DFT results

cyclic adsorbate cyclo[CCHCHCH(O)CHCH] on a Mo(110) slab by optB88-vdW//rev-vdW-DF2 (remark: the same calculation in rev-vdW-DF2 missed its lab check) -> formation energy E_f with respect to gaseous H2O, CH4 and H2 4.74 eV
F occupying the oxygen site in amorphous 1:2:1 In-Ga-Zn oxide, at an O site originally bonded to Ga at 1.82 Å, Ga at 1.90 Å, In at 2.20 Å, Fermi level at the conduction band minimum, against ½F2 and ½O2 by HSE06 (remark: a learned potential made the glass; not checked against measurements; one site in one model; the ion has left its site, so it's more like an interstitial near a neutral vacancy) -> E_form, charge state -1 0.63 eV
CHCHCHCHCO(ads) on Rh(111) by r2SCAN+rVV10//rev-vdW-DF2 (remark: the same calculation in rev-vdW-DF2 missed its lab check; the slab's lower magnetic state isn't used) -> formation energy E_f with respect to gaseous CH4, H2O and H2 4.92 eV
cyclic adsorbate cyclo[CH(O)CHCHCHCHCH] on a Ru(10-11) slab by optB88-vdW//rev-vdW-DF2 (remark: the same calculation in rev-vdW-DF2 missed its lab check) -> formation energy E_f with respect to gaseous H2O, CH4 and H2 4.22 eV
Rh(CH2CHCH2)2 on MnP-type RhSi(011), Si-terminated, in the b < a < c axis setting by rev-vdW-DF2 (remark: this method missed its lab check) -> energy of formation from Rh(s), CH4(g) and H2(g) 4.71 eV
Al(acac)Cl adsorbed on Al/Co-terminated CoAl(110), acac: acetylacetonate by r2SCAN+rVV10//rev-vdW-DF2 (remark: the same calculation in rev-vdW-DF2 missed its lab check; the program warned about an electronic state; the slab's lower magnetic state isn't used) -> E_form (ref. Al(s), CH4(g), H2O(g), HCl(g), H2(g)) 0.66 eV
Ni(cyclo[CCHCHCHCH])Cp adsorbed on Ni/Si-terminated NiSi(111) by RPBE//rev-vdW-DF2 (remark: the same calculation in rev-vdW-DF2 missed its lab check) -> energy of formation from Ni(s), CH4(g) and H2(g) 12.62 eV
interstitial H2 in a-InGaZnO with In:Ga:Zn = 10:1:1, mean over sites beside voids, Fermi level at the conduction band minimum, against H2 gas by r²SCAN (remark: a learned potential made the glass; not checked against measurements) -> formation energy E_f of the intact H2 molecule with charge 0 0.16 eV
self-trapped holes (a peroxide at charge +2) in amorphous InGaZnO4 (cooled at 270 K/ps), on atoms within a few Å of an O site at the top of the valence band, originally bonded to Zn at 1.95 Å, In at 2.10 Å, Ga at 2.12 Å, Ga at 2.13 Å, Fermi level at the conduction band minimum, against the perfect film by DD-PBE0 (remark: a learned potential made the glass; not checked against measurements, and a related check on crystals missed; one site in one model; includes a lasting rearrangement of the glass) -> E_form, charge state +2 4.24 eV
interstitial O2 in a-InGaZnO with In:Ga:Zn = 1:1:2, at a site beside a void where it rests at charge 0 as a triplet O2 molecule, with O bonded to no metal, and O bonded to no metal, Fermi level at the conduction band minimum, against O2 gas by DD-PBE0 (remark: a learned potential made the glass; not checked against measurements, and a related check on crystals missed; without dispersion; one site in one model) -> E_form, charge state 0 0.92 eV, E_form, charge state -1 -0.14 eV
interstitial H near the interface of Al2O3 on As-terminated In0.5Ga0.5As(001), 0.3 Å into the amorphous Al2O3 from interface 2, the lower As-terminated (001) face of In0.5Ga0.5As against Al2O3, bonded to 1 O at charge +1, bonded to 2 Al at charge -1, Fermi level at the VBM of In0.5Ga0.5As, against H2 molecules by HSE06 (remark: one site in one model; includes a wider rearrangement of the stack; the H stays a proton, with its electrons on the stack's own atoms; not checked against measurements) -> E_form(q = 0) 0.89 eV
Ti(CH3)Cl adsorbed on Si-terminated C49-TiSi2(021) (axes a < c < b) by rev-vdW-DF2 (remark: this method missed its lab check) -> formation energy w.r.t. Ti(s) + CH4(g) + HCl(g) + H2(g) -2.12 eV